compound	case	theory	remark	activation energy Ea referenced to the adsorbed state [eV]	apparent activation energy relative to the separated reactants [eV]
SiO2 (amorphous, dried, strained exposed Si, 1.4 free OH/nm²)	reaction PH2(tBu) → C4H10P* + H* (by P-H scission, with the H going to the surface's O, opening one of the surface's Si-O bonds; PH2(tBu) = (tert-butyl)phosphine), 1.45 nm² cell	optB88-vdW//r2SCAN+rVV10	r2SCAN+rVV10 missed its lab check on barriers; one patch of a glass that a learned potential made; the slab has a lower form	0.90	-0.45